Calculations on PdCu6Al7 (P2/m) with BEEF-vdW yield a formation energy from the elements of -0.3 eV/atom. With PBEsol, we obtain for cubic Li6PO5I (F-43m, cubic) an average volume per atom of 11 Å³/atom. With HSE06, we obtain for AuTePSe (R3m) a theoretical E_gap of 0.3 eV. Calculations on cubic Cs2NaIrO6 (Fm-3m, cubic) with PBEsol yield an average volume per atom of 16 Å³/atom. Calculations on Sc2AgZn (Cmcm) with r2SCAN yield an average volume per atom of 19 Å³/atom. Calculations on tetragonal Ba3Tb2O5Cl2 (I4/mmm, tetragonal) ((110)-plane biaxial strain: -1.2%) with PBEsol yield a total magnetic moment per atom of 1.0 μ_B/atom. With PBEsol, we obtain for Hg2CdSTe2 (I-4m2) a formation energy from the elements of -0.2 eV/atom. With PBEsol, we obtain for monoclinic Ca2Pt2GaSn3 (Cm, monoclinic) (at 0.5 gigapascals) a DOS within ~0.2 eV of EF of 0.319 states/eV per atom. With HSE06, we obtain for monoclinic Ge2Cd2S3Te (Cm, monoclinic) a theoretical E_gap of 0.6 eV. Calculations on H-type lanthanum disilicate with HSE06 yield a theoretical min. direct gap of 6.865 eV. With r2SCAN, we obtain for monoclinic Ni2ZrTi (C2/m, monoclinic) (at 5 gigapascals) an average volume per atom of 15 Å³/atom. With HSE06, we obtain for monoclinic Ba4CrCuF12 (C2/m, monoclinic) a total magnetic moment per atom of 0.2 μ_B/atom. Calculations on rhombohedral CaYB2Se6 (R-3, rhombohedral) with HSE06 (remark: doubtful: it includes the strain energy of another functional's geometry) yield a formation energy from the elements of -0.9 eV/atom. Calculations on rhombohedral Ta8Co3NiAl12 (R-3m, rhombohedral) (at 10 gigapascals) with r2SCAN yield a theoretical E_gap of 0.0 eV. With r2SCAN+rVV10, we obtain for Rb (Im-3m) a DOS within ~0.2 eV of EF of 0.815 states/eV per atom, a mean magnitude of the group velocity on the Fermi surface of 8.225 10⁵ m/s, a modulus of rigidity (Hill average) of 1.05 GPa, a Young's modulus (Voigt–Reuss–Hill average) of 2.80 GPa, an elastic constant C11 of 3.41 GPa and an elastic constant C12 of 2.51 GPa. Experiment gives it a shear modulus of 0.912 GPa (bcc (A2)), a Young's modulus of 2.35 GPa (bcc, 298 K), a C11 of 2.96 GPa (bcc) and a C12 of 2.5 GPa (bcc, 298 K). Calculations on tetragonal Sr2Cd3ZnGa4 (P-4m2, tetragonal) with PET-OMat-S (machine-learned potential) yield a formation energy from the elements of -0.3 eV/atom. Calculations on COS (R3m) with rVV10 yield a bulk modulus B of 9 GPa. With LDA, we obtain for Y6PdIn2 (P-62m) a DOS within ~0.2 eV of EF of 1.557 states/eV per atom. Calculations on rhombohedral CaYPTe (R3m, rhombohedral) (cell parameters taken from CaLaPTe) with HSE06 yield a theoretical E_gap of 1.4 eV. With MACE-MPA-0 (machine-learned potential), we obtain for tetragonal V5S4 (I4/m, tetragonal) (under biaxial strain of +2.4% in the (100) plane, other dimensions fixed) an E_strained − E_unstrained of 12.03 meV per atom and a mean in-plane stress σ∥ (positive = tensile) of 5.271 GPa. Calculations on rhombohedral HfTi2Ta2N5 (R-3m, rhombohedral) with HSE06 (remark: doubtful) yield a DOS within ~0.2 eV of EF of 0.302 states/eV per atom. Calculations on tetragonal triuranium silicide (under biaxial strain of +3.6% in the (100) plane, other dimensions fixed) with r2SCAN yield a mean distance to the closest neighbouring atom of 2.922 Å, a minimum first-shell distance around Si of 2.978 Å and a maximum first-shell Si–neighbour separation r_max of 3.099 Å. With LDA, we obtain for tetragonal CrAl3 (I4/mmm, tetragonal) an average volume per atom of 14 Å³/atom. With OFR2, we obtain for rhombohedral LaAg4Al3 (R-3m, rhombohedral) a DOS within ~0.2 eV of EF of 0.392 states/eV per atom.